Computed values

Q: What does PET-OMAD-S (machine-learned potential) give for Sn₃Ge₂Si (Cm)?
A: The Voigt–Reuss–Hill shear modulus is 25.35 GPa, the modulus of elasticity (Hill average) is 65.55 GPa, the Poisson's ratio (Voigt–Reuss–Hill average) is 0.293, the Vickers hardness (empirical model) is 3.828 GPa, the longitudinal sound velocity vl (polycrystalline) is 4.057 km s⁻¹ and the vt (polycrystal) is 2.195 km s⁻¹.

Task: estimate the MACE-MPA-0 (machine-learned potential) result for La₄BiAsSe₂ (P2/m).
Answer: Voigt–Reuss–Hill shear modulus 32.93 GPa, modulus of elasticity (Hill average) 83.38 GPa and Poisson's ratio (Voigt–Reuss–Hill average) 0.266

Q: What does EAM (force field) give for Ti2NiPd5 (I4/mmm)?
A: The Voigt–Reuss–Hill shear modulus is 37.76 GPa, the modulus of elasticity (Hill average) is 103.9 GPa, the highest Γ-point phonon frequency of the simulation cell is 270.2 1/cm, the formation energy referenced to the Pm3̄m phases of TiPd₃ and TiNi₃ is 20.80 meV atom⁻¹, the Poisson's ratio (Voigt–Reuss–Hill average) is 0.376 and the longitudinal sound velocity vl (polycrystalline) is 4.511 km s⁻¹.

Task: estimate the PET-OMat-S+D3(BJ) (machine-learned potential) result for Ga₅As₄Sb (I4̄).
Answer: Voigt–Reuss–Hill shear modulus 37.84 GPa, modulus of elasticity (Hill average) 94.35 GPa, c11 104.9 GPa, c12 36.44 GPa, c13 44.96 GPa and c33 96.44 GPa

Q: What does PET-OMAD-S (machine-learned potential) give for AlGa3P2Sb2 (Pm)?
A: The Voigt–Reuss–Hill shear modulus is 33.60 GPa, the modulus of elasticity (Hill average) is 85.39 GPa, the highest Γ-point phonon frequency of the simulation cell is 385.0 1/cm, the formation energy referenced to the Pmn21 phases of Ga₂PSb and Al₂PSb is -11.45 meV atom⁻¹, the Poisson's ratio (Voigt–Reuss–Hill average) is 0.271 and the Vickers hardness (empirical model) is 5.073 GPa.

Q: What does r2SCAN meta-GGA give for In2GaBP4 (Pmm2)?
A: The Voigt–Reuss–Hill shear modulus is 49.32 GPa, the modulus of elasticity (Hill average) is 124.0 GPa, the formation energy referenced to the Pmm2 phases of Ga₃BP₄ and In₃BP₄ is 37.98 meV atom⁻¹, the Poisson's ratio (Voigt–Reuss–Hill average) is 0.257, the Vickers hardness (empirical model) is 7.448 GPa and the longitudinal sound velocity vl (polycrystalline) is 5.830 km s⁻¹.

Q: What does DFT (PBEsol) give for Cs2NaUCl6 (Fm-3m)?
A: The Voigt–Reuss–Hill shear modulus is 9.91 GPa, the modulus of elasticity (Hill average) is 25.40 GPa, the c11 is 40.66 GPa, the c12 is 8.76 GPa, the c44 is 7.13 GPa and the largest local magnetic moment (spin contribution) is 2.620 μ_B.

Task: estimate the MACE-MPA-0 (machine-learned potential) result for BaZnSeS (P2/m).
Answer: Voigt–Reuss–Hill shear modulus 11.07 GPa, modulus of elasticity (Hill average) 28.61 GPa, highest Γ-point phonon frequency of the simulation cell 263.1 1/cm, formation energy referenced to the P42/m phases of BaZnSe₂ and BaZnS₂ 0.336 meV atom⁻¹, Poisson's ratio (Voigt–Reuss–Hill average) 0.292 and longitudinal sound velocity vl (polycrystalline) 3.180 km s⁻¹

Q: What does PET-MAD-S 1.6 (machine-learned potential) give for V₅Ga₂Si (I4/mcm)?
A: The Voigt–Reuss–Hill shear modulus is 101.3 GPa, the modulus of elasticity (Hill average) is 254.2 GPa, the c11 is 356.6 GPa, the c12 is 70.50 GPa, the c13 is 106.8 GPa and the c33 is 273.6 GPa.

Task: estimate the DFT-LDA result for GaGeSe (R3̄m).
Answer: Voigt–Reuss–Hill shear modulus 22.52 GPa, modulus of elasticity (Hill average) 56.81 GPa, c11 112.4 GPa, c12 30.66 GPa, c13 15.10 GPa and c33 47.19 GPa

Task: estimate the PET-OMat-S (machine-learned potential) result for CoMgIn₃ (Pm3̄m).
Answer: Voigt–Reuss–Hill shear modulus 16.85 GPa, modulus of elasticity (Hill average) 45.65 GPa, c11 125.4 GPa, c12 15.88 GPa, c44 5.45 GPa and highest Γ-point phonon frequency of the simulation cell 275.1 1/cm

Task: estimate the MACE-MPA-0 (machine-learned potential) result for HfTi₃Pt₆Ni₆ (Fmm2).
Answer: Voigt–Reuss–Hill shear modulus 108.8 GPa, modulus of elasticity (Hill average) 280.8 GPa, highest Γ-point phonon frequency of the simulation cell 245.8 1/cm, formation energy referenced to the Pmmm phases of Ti₂Pt₃Ni₃ and Hf₂Pt₃Ni₃ 6.955 meV atom⁻¹, Poisson's ratio (Voigt–Reuss–Hill average) 0.290 and longitudinal sound velocity vl (polycrystalline) 5.168 km s⁻¹

Task: estimate the MACE-MPA-0 (machine-learned potential) result for Sc₅CO₅ (C2/m).
Answer: Voigt–Reuss–Hill shear modulus 107.8 GPa, modulus of elasticity (Hill average) 263.2 GPa, Poisson's ratio (Voigt–Reuss–Hill average) 0.221, longitudinal sound velocity vl (polycrystalline) 8.781 km s⁻¹, vt (polycrystal) 5.255 km s⁻¹ and elastic Debye temperature θD 751.0 K

Task: estimate the GFN1-xTB (tight binding) result for Sn6SiGe7 (R3m).
Answer: Voigt–Reuss–Hill shear modulus 17.45 GPa, modulus of elasticity (Hill average) 47.51 GPa, c11 74.73 GPa, c12 39.98 GPa, c13 48.99 GPa and c33 96.90 GPa

Task: estimate the MACE-MPA-0 (machine-learned potential) result for HfRh₃In₂ (Cmmm) (remark: doubtful: it relaxed to a cell whose proportions differ from the given one's by over 8%).
Answer: Voigt–Reuss–Hill shear modulus 34.44 GPa, modulus of elasticity (Hill average) 95.02 GPa, highest Γ-point phonon frequency of the simulation cell 180.4 1/cm, Poisson's ratio (Voigt–Reuss–Hill average) 0.380, longitudinal sound velocity vl (polycrystalline) 3.904 km s⁻¹ and vt (polycrystal) 1.719 km s⁻¹

Task: estimate the PET-OMAD-S+D3(BJ) (machine-learned potential) result for InGaAl2Se6 (Cm).
Answer: Voigt–Reuss–Hill shear modulus 14.41 GPa, modulus of elasticity (Hill average) 38.88 GPa, highest Γ-point phonon frequency of the simulation cell 402.0 1/cm, formation energy referenced to the Cmc21 phases of InAlSe₃ and GaAlSe₃ 3.588 meV atom⁻¹ and Poisson's ratio (Voigt–Reuss–Hill average) 0.349